r2SCAN gives the (10-11)[1-210] STGB in hcp Os a shortest Os-Os distance of 2.56 Å.